Calculations on a H interstitial in La2O2(O2) (C2/m) with derived from HSE06, and from the study of a defect (r2SCAN, against HSE06's band edges) yield a H⁺ formation energy at the hydrogen donor level of 0.32 eV.